First-principles data

gaseous MgH(NMe2), name: (dimethylamido)hydridomagnesium
functional: CCSD(T)//ωB97X-D3(BJ)
remark: not checked against measurements
vertical ionization energy: 7.60 eV
adiabatic ionization energy: 7.35 eV
adiabatic electron affinity: 0.29 eV
anion vertical detachment energy: 0.83 eV

gaseous Ru(allyl)(CO)2, name: (allyl)dicarbonylruthenium
functional: PBE0-D3(BJ)//ωB97X-D3(BJ)
remark: not checked against measurements
vertical ionization energy: 8.44 eV
adiabatic ionization energy: 7.31 eV
vertical electron affinity: 1.45 eV
adiabatic electron affinity: 1.67 eV
anion vertical detachment energy: 1.81 eV

gaseous SnCl2, name: tin dichloride
functional: PBE0-D3(BJ)//ωB97X-D3(BJ)
remark: not checked against measurements
vertical ionization energy: 10.07 eV
adiabatic ionization energy: 9.85 eV
vertical electron affinity: 1.39 eV
adiabatic electron affinity: 1.61 eV
anion vertical detachment energy: 1.75 eV

gaseous BEt, name: ethylboron
functional: CCSD(T)//ωB97X-D3(BJ)
vertical ionization energy: 8.67 eV

gaseous TeCl, name: tellurium monochloride
functional: r²SCAN-D4//ωB97X-D3(BJ)
remark: not checked against measurements
vertical ionization energy: 8.81 eV
adiabatic ionization energy: 8.78 eV
vertical electron affinity: 2.10 eV
anion vertical detachment energy: 2.28 eV

gaseous SeCl(NH2), name: amidochloroselenium
functional: ωB97M-V//ωB97X-D3(BJ)
remark: not checked against measurements
vertical ionization energy: 9.12 eV
adiabatic ionization energy: 8.70 eV
adiabatic electron affinity (the anion is in loosely held pieces): 1.76 eV

gaseous Si(NHtBu)2, name: bis(tert-butylamido)silicon
functional: r²SCAN-D4//ωB97X-D3(BJ)
remark: not checked against measurements
vertical ionization energy: 7.70 eV
adiabatic ionization energy: 7.09 eV

gaseous BH3(PH3), name: trihydrido(phosphine)boron
functional: r²SCAN-D4//ωB97X-D3(BJ)
remark: not checked against measurements
vertical ionization energy: 10.87 eV
adiabatic ionization energy: 9.31 eV

gaseous GeH3Cl, name: chlorogermane
functional: PBE0-D3(BJ)//ωB97X-D3(BJ)
vertical ionization energy: 11.11 eV

gaseous TiF(OH), name: fluoro(hydroxo)titanium
functional: B2GP-PLYP-D3(BJ)//ωB97X-D3(BJ)
remark: not checked against measurements
vertical ionization energy: 7.47 eV
adiabatic ionization energy: 7.30 eV

gaseous Si(OtBu)2, name: bis(tert-butoxo)silicon
functional: B2GP-PLYP-D3(BJ)//ωB97X-D3(BJ)
remark: not checked against measurements
vertical ionization energy: 8.38 eV
adiabatic ionization energy: 7.77 eV

gaseous YO, name: yttrium monoxide
functional: CCSD(T)//ωB97X-D3(BJ)
remark: not checked against measurements
vertical ionization energy: 6.13 eV
adiabatic ionization energy: 6.12 eV
vertical electron affinity: 1.32 eV
adiabatic electron affinity: 1.37 eV
anion vertical detachment energy: 1.39 eV